## non-crystalline In–Ga–Zn oxide with [In]:[Ga]:[Zn] = 1:2:1, O atom (neighbours In at 2.14 Å (which has 5 O), In at 2.17 Å (6 O), Zn at 2.18 Å (5 O), In at 2.19 Å (6 O); 2.9 Å from the defect) at an O vacancy holding one H (charge +1; as H on metal; the missing O was bonded to 1 In and 2 Ga; nearest metals Ga at 1.7 Å, In at 2.7 Å, Ga at 2.9 Å, Ga at 3.0 Å and Zn at 3.1 Å)
LAK ΔSCF on r2SCAN geometries results
remark: not checked against measurements; a learned potential made the glass; without the cell's charged background, about 0.2 eV higher per unit of positive charge
core-level O 1s binding-energy shift (relative to its element's mean in the defect-free film): -0.93 eV

## pristine Ag(111), ordered monolayer of the phosphonic acid C11H26NO3P (R-PO(OH)2 → RPO3H* + ½ H2, R = 11-aminoundecyl), areal density 3.47 nm⁻², 1-molecule supercell
rev-vdW-DF2 results
number of gauche bonds in the tails: 0 per cell
mean number of bonds to the surface: 3 per molecule
mean bond length from the molecule's O to the surface's Ag: 2.40 Å

## ordered In0.75Al0.25As (#215), substitutional Br on the As site, alloy with an ordered atomic arrangement
r2SCAN+rVV10 with HSE06 band edges + a hydrogenic model with r2SCAN's band mass results
remark: spin-orbit coupling matters here, and is left out
transition level above valence band (+2/+1): 1.01 eV
transition level below conduction band (+2/+1): 0.02 eV
transition level above valence band (+1/0): 1.03 eV
transition level below conduction band (+1/0): 0.00 eV

## 4H-carborundum, pair made of substitutional vanadium on the Si site and substitutional F on the C site, 4H polytype, charge +2, spin 1, on the hexagonal site of C and the quasi-cubic site of Si, about C1 symmetry, nucleus: C with 3 Si at 1.85 to 1.86 Å and 1 V at 1.99 Å, 1.99 Å from the atom with the most spin
DD-PBE0 on HSE06 geometries results
isotropic ¹³C hyperfine coupling a: -13.7 MHz
axial ¹³C hyperfine coupling b (A∥ = a + 2b): 0.23 MHz
net spin on the atom (in its Voronoi cell): -0.013 electrons

## indium gallium oxide (amorphous, 1 In per 1 Ga), Ga atom (bonded to 5 O; to 4 O without the defect; 2.28 Å from the defect) at an O vacancy (charge +2; the missing O was bonded to 1 In and 2 Ga; nearest metals Ga at 1.8 Å, Ga at 2.3 Å, In at 2.5 Å, In at 3.1 Å and In at 3.4 Å)
r2SCAN results
remark: such values missed their lab check; a learned potential made the glass
quadrupole coupling C_Q of ⁷¹Ga: -19.2 MHz
field-gradient asymmetry η: 0.67

## adsorbed 2-atom Mg cluster on the bare NiSi(010) surface, indexed in Pnma with the shortest axis as b
r2SCAN+rVV10 results
remark: the thin slab distorts; the surface is metastable, as it has a lower form; this method missed its lab check; reactions weren't searched for, so a lower one may exist
energy of a form that breaks surface bonds, relative to the lowest intact form: 0.00 eV

## hydroxylated α-cristobalite SiO2(101) (single silanols, 4.9 OH/nm²), band of the rock of CH3 bonded to Si (mixed with the bend of OH bonded to Si; the highest in wavenumber of 3 such; 4 modes per cell) at the reacting site after the step O-H* + SiMe3(NMe2) → O-SiMe3* + HNMe2, supercell cross-section 1.6 nm²
r2SCAN+rVV10 results
remark: the product may have lower forms
share of the named motion in the band: 48 %

## HfO2, tetragonal, S.G. P42/nmc, cation sites 9.38% Al and 9.38% V, unstressed, disorder represented by a single Hf26Al3V3O64 quasirandom cell
PBEsol results
remark: the same calculation in r2SCAN+rVV10 missed its lab check; the tetragonal cell is distorted, and is tetragonal only on average
mean static permittivity (at fixed strain): 28.0
lowest principal static permittivity (at fixed strain): 18.8
middle principal static permittivity (at fixed strain): 26.1
highest principal static permittivity (at fixed strain): 39.2

## wurtzite gallium mononitride, substitutional Mo on the Ga site, charge +1, spin 1, about C3v symmetry, nucleus: N with 4 Ga at 1.94 to 1.95 Å, 4.98 Å from the atom with the most spin, mean of 3 alike
PBEsol on HSE06 geometries results
isotropic ¹⁴N hyperfine coupling a: 1.06 MHz
axial ¹⁴N hyperfine coupling b (A∥ = a + 2b): 0.14 MHz
quadrupole coupling eQVzz/h of ¹⁴N: 0.17 MHz
net spin on the atom (in its Voronoi cell): 0.005 electrons

## an extra H atom in amorphous TaC, mean over cells, without zero-point energy
PBEsol on rescaled r2SCAN geometries results
remark: not checked against measurements; for H in metallic glasses such barriers are mostly above the measured ones; a learned potential made the glass
activation energy of permeation (per atom, from H2 gas): 0.90 eV

## pristine Ta(110), ordered monolayer of the phosphonic acid C7H9O3P (R-PO(OH)2 → RPO3H* + ½ H2, R = benzyl)
rev-vdW-DF2 results
remark: not checked against measurements; a small difference, which magnifies errors
reaction energy per added molecule (on going from 3.72 to 4.35 per nm², negative if favourable): -2.7 eV
reaction energy per added molecule (on going from 4.35 to 5.21 per nm², negative if favourable): -0.1 eV

## zinc blende Zn0.67Mg0.33O with La on 4.17% of the cation sites and compensating vacancies on 2.08% of the cation sites, stress-free, one quasi-random Zn29Mg16La2O48 cell
HSE06 on r2SCAN+rVV10 geometries results
remark: this method missed its lab check
calculated band gap (counting any defect levels): 3.30 eV